Rb4SeTe3 (Pm), -1.5% (001) biaxial strain by GLLB-SC → electron effective mass 1.02 m_e
Ca2CoRuSn4 (Amm2), +1.5% (001) biaxial strain by LDA (remark: doubtful) → density of states within about 0.2 eV of the Fermi level 0.541 states/eV per atom
AgCu2InPd2 (P-6m2) by PBEsol → density of states within about 0.2 eV of the Fermi level 0.357 states/eV per atom
CaRhS6Sr2 (P2_1/c) by PET-OMat-S (machine-learned potential) → bulk modulus 55 GPa
Cr5Fe3Mn3Si5 (R3m) by r2SCAN+rVV10 (remark: doubtful) → spin polarisation near the Fermi level 36.72 %, largest spin moment on one atom 2.983 μB
Ti4MoGeSi2 (Cmcm) by HISS (remark: doubtful: it includes the strain energy of another functional's geometry) → energy relative to the Imm2 order -72.46 meV/atom
Co4CuPt5 (P4/mmm), +1% (001) biaxial strain by LDA → energy relative to the unstrained cell 2.921 meV/atom, mean in-plane stress, positive in tension 3.412 GPa
Hf5S3Zr (R3) by PBEsol → formation energy -1.1 eV/atom